r2SCAN gives CoHf₃Si₃(201̄) (space group C2/m) a surface energy per unit area of 2.13 J/m².
r2SCAN predicts that AlBe₃CuO₅(101̄0) (space group P3m1) has a surface energy per unit area of 1.82 J/m².
r2SCAN predicts that Ir₃RuY₂(0001) (space group R3̄m) has a surface energy per unit area of 2.12 J/m².
r2SCAN predicts that PdCo(101) (space group P4/nmm) has a surface energy per unit area of 1.86 J/m².
r2SCAN predicts that MnSmSi₂(010) (space group Cmcm) has a surface energy per unit area of 1.33 J/m².
r2SCAN+rVV10 predicts that the (0001) surface of KHgSnNb3S6 (space group P63) (remark: perhaps lowered by a distortion) has a surface energy per unit area of 0.28 J/m².
r2SCAN predicts that Sn₃Th₃Sr₂C(112̄2) (space group P6₃/mcm) has a surface energy per unit area of 0.89 J/m².
r2SCAN gives tetragonal strontium hafnate(110) (space group I4/mcm) a surface energy per unit area of 1.29 J/m².
r2SCAN+rVV10 gives the (100) surface of MgInGaTe4 (space group I-4) a surface energy per unit area of 0.53 J/m².
r2SCAN gives AlRuLu₂(001) (space group P4/mmm) a surface energy per unit area of 1.36 J/m².
r2SCAN gives In₇PdY₈O₂₄(101̄) (space group P1̄) a surface energy per unit area of 1.26 J/m².
r2SCAN gives IrNb₃(111) (space group Pm3̄n) a surface energy per unit area of 2.86 J/m².